Calculated properties

We ran r2SCAN+rVV10 on amorphous Se$_{0.53}$Te$_{0.17}$Sb$_{0.16}$Ge$_{0.14}$ (remark: a learned potential made the glass; this method failed its lab check; its conductivities tend to be low) and found that its thermal conductivity at 300 K from Allen-Feldman theory is 0.137 W/mK and its thermal diffusivity at 300 K is 0.109 mm²/s. We ran r2SCAN+rVV10 on amorphous In$_{0.56}$Zn$_{0.2}$Mg$_{0.19}$Ga$_{0.05}$O$_{1.31}$ (remark: a learned potential made the glass; this method failed its lab check; its conductivities tend to be low) and found that its thermal conductivity at 300 K from Allen-Feldman theory is 0.787 W/mK and its thermal diffusivity at 300 K is 0.305 mm²/s. We ran r2SCAN+rVV10 on amorphous Te$_{0.72}$Ge$_{0.17}$Sb$_{0.11}$ (remark: a learned potential made the glass; this method failed its lab check; its conductivities tend to be low) and found that its thermal conductivity at 300 K from Allen-Feldman theory is 0.132 W/mK and its thermal diffusivity at 300 K is 0.115 mm²/s. When amorphous InGaZnO$_x$ (In:Ga:Zn = 46:27:27) is calculated with r2SCAN+rVV10 (remark: a learned potential made the glass; this method failed its lab check; its conductivities tend to be low), the thermal conductivity at 300 K from Allen-Feldman theory is 0.795 W/mK and the thermal diffusivity at 300 K is 0.308 mm²/s. When amorphous Ge$_{0.78}$Pb$_{0.22}$O$_{1.78}$ is calculated with r2SCAN+rVV10 (remark: a learned potential made the glass; this method failed its lab check; its conductivities tend to be low), the thermal conductivity at 300 K from Allen-Feldman theory is 0.447 W/mK and the thermal diffusivity at 300 K is 0.231 mm²/s. When amorphous Hf$_{0.94}$Ti$_{0.06}$O$_x$ is calculated with r2SCAN+rVV10 (remark: a learned potential made the glass; this method failed its lab check; its conductivities tend to be low), the thermal conductivity at 300 K from Allen-Feldman theory is 0.842 W/mK and the thermal diffusivity at 300 K is 0.332 mm²/s. We ran r2SCAN+rVV10 on amorphous Zn$_{0.46}$Sn$_{0.23}$In$_{0.17}$W$_{0.14}$O$_{1.59}$ (remark: a learned potential made the glass; this method failed its lab check; its conductivities tend to be low) and found that its thermal conductivity at 300 K from Allen-Feldman theory is 0.710 W/mK and its thermal diffusivity at 300 K is 0.282 mm²/s. We ran r2SCAN+rVV10 on amorphous As$_{0.38}$Se$_{0.37}$Te$_{0.25}$ (remark: a learned potential made the glass; this method failed its lab check; its conductivities tend to be low) and found that its thermal conductivity at 300 K from Allen-Feldman theory is 0.139 W/mK and its thermal diffusivity at 300 K is 0.108 mm²/s. When amorphous Sb23Te67Se10 is calculated with r2SCAN+rVV10 (remark: a learned potential made the glass; this method failed its lab check; its conductivities tend to be low), the thermal conductivity at 300 K from Allen-Feldman theory is 0.158 W/mK and the thermal diffusivity at 300 K is 0.136 mm²/s. We ran r2SCAN+rVV10 on amorphous Se$_{0.75}$Sb$_{0.16}$Ge$_{0.09}$ (remark: a learned potential made the glass; this method failed its lab check; its conductivities tend to be low) and found that its thermal conductivity at 300 K from Allen-Feldman theory is 0.136 W/mK and its thermal diffusivity at 300 K is 0.105 mm²/s. When amorphous Si$_{0.73}$P$_{0.16}$B$_{0.11}$O$_{2.02}$ is calculated with r2SCAN+rVV10 (remark: a learned potential made the glass; this method failed its lab check; its conductivities tend to be low), the thermal conductivity at 300 K from Allen-Feldman theory is 0.822 W/mK and the thermal diffusivity at 300 K is 0.492 mm²/s. We ran r2SCAN+rVV10 on amorphous Sb$_{0.37}$Se$_{0.32}$Ge$_{0.31}$ (remark: a learned potential made the glass; this method failed its lab check; its conductivities tend to be low) and found that its thermal conductivity at 300 K from Allen-Feldman theory is 0.169 W/mK and its thermal diffusivity at 300 K is 0.123 mm²/s. We ran r2SCAN+rVV10 on amorphous Al$_{0.85}$La$_{0.15}$O$_x$ (remark: a learned potential made the glass; this method failed its lab check; its conductivities tend to be low) and found that its thermal conductivity at 300 K from Allen-Feldman theory is 1.16 W/mK and its thermal diffusivity at 300 K is 0.496 mm²/s. When amorphous HfAl2O5 is calculated with r2SCAN+rVV10 (remark: a learned potential made the glass; this method failed its lab check; its conductivities tend to be low), the thermal conductivity at 300 K from Allen-Feldman theory is 0.996 W/mK and the thermal diffusivity at 300 K is 0.398 mm²/s. We ran r2SCAN+rVV10 on amorphous Hf60Ti40 oxide (remark: a learned potential made the glass; this method failed its lab check; its conductivities tend to be low) and found that its thermal conductivity at 300 K from Allen-Feldman theory is 0.886 W/mK and its thermal diffusivity at 300 K is 0.343 mm²/s. We ran r2SCAN+rVV10 on amorphous La$_{0.61}$Al$_{0.39}$O$_x$ (remark: a learned potential made the glass; this method failed its lab check; its conductivities tend to be low) and found that its thermal conductivity at 300 K from Allen-Feldman theory is 0.750 W/mK and its thermal diffusivity at 300 K is 0.350 mm²/s.